DFT results

We ran DFT-LDA on Al$_{6}$AsN$_{5}$ (space group P31m) (remark: doubtful: it includes the strain energy of another functional's geometry) and found that its heat of formation is -1.40 eV/atom.
When the (001) surface of NaH (space group Fm-3m) (14.3 Å film) is calculated with HSE06@PBE, the electron affinity is 0.83 eV.